Computed values

HSE06 run on Hf₂Pd (space group I4/mcm) finished: average DOS within approximately ±0.2 eV of the Fermi level = 0.630 states/eV per atom
PET-OMat-S (machine-learned potential) run on VInF₃ (space group Pm3̄m), -3% (111) biaxial strain finished: average volume per atom = 15 Å^3/atom
HSE12 run on NiIn2S4 (space group C2/m) finished: maximum site-projected spin moment = 1.611 μB
PET-OMat-S+D3(BJ) (machine-learned potential) run on AlGaTe3 (space group Cmc21) finished: average volume per atom = 29 Å^3/atom
PBEsol run on rock-salt silver chloride (space group Fm3̄m) finished: average high-frequency dielectric constant = 5.523, directionally averaged long-wavelength refractive index = 2.350, birefringence Δn (n_e − n_o) = 0.000; vs measured: electronic permittivity = 3.97, refractive index = 2.01 (at 2000 nm)
HSE06 run on ZrTiPd (space group P4/nmm), -0.8% biaxial strain in the (001) plane finished: lowest zone-centre optic mode frequency (negative when imaginary) = 81.23 cm^-1
r2SCAN run on Cu2CdTiS4 (space group I-42m), -1% uniaxial strain along [100] finished: lattice constant c = 10.64 angstrom, D_calc = 4.304 g cm⁻³, mean nearest-neighbor separation = 2.324 angstrom, minimum first-shell distance around Ti = 2.291 angstrom, maximum distance from Ti to its first-shell neighbors = 2.291 angstrom, mean transverse normal strain = 0.423 %
PBEsol run on Ba2AgAuO4 (space group C2/m) (remark: doubtful) finished: static dielectric constant ε_0 = 19
HSE06 run on Hf₂TiS₃Se₃ (space group R3) finished: calculated E_g = 1.0 eV
PBEsol run on Ba2GaVO6 (space group Fm-3m) finished: average volume per atom = 12 Å^3/atom
PET-OMat-S (machine-learned potential) run on SrTiP2O8 (space group C2/m) finished: lowest zone-centre optic mode frequency (negative when imaginary) = 20.72 cm^-1
PET-OMAD-S (machine-learned potential) run on TaHfSi₂P₂ (space group P4mm) finished: elastic constant C44 = 85.09 GPa, polycrystalline Poisson's ratio ν (Hill average) = 0.232, polycrystalline longitudinal elastic wave velocity v_l = 5.838 km/s, polycrystalline transverse sound velocity = 3.450 km/s, θ_D from elastic constants = 456.1 K
rev-vdW-DF2 run on AgIrS2 (space group P-3m1) finished: average volume per atom = 18 Å^3/atom
MACE-MPA-0 (machine-learned potential) run on TaNbNi (space group Cmmm) finished: bulk modulus B_0 = 193 GPa
GW (G0W0 from r²SCAN) run on Rb₂TlPO₄ (space group Imm2) finished: calculated E_g^dir = 5.918 eV
r2SCAN run on SrGeAs2O8 (space group C2/m) finished: lowest zone-centre optic mode frequency (negative when imaginary) = 32.51 cm^-1, average high-frequency dielectric constant = 3.116, directionally averaged long-wavelength refractive index = 1.765